Computed values

At the rev-vdW-DF2 level, the surface step H2* + Cl* → HCl* + H* on an Ir(111) slab carrying 7.8 preadsorbed Cl atoms per nm² (1.03 nm² cell) (remark: this method missed its lab check on clean surfaces' barriers; the layer rearranges into a higher form than its reference, and a lower one may exist; the search may have missed a lower arrangement of the layer) shows a ΔE‡ from the separately adsorbed reactants of 0.39 eV and a reverse activation energy relative to the separately adsorbed products of 0.52 eV.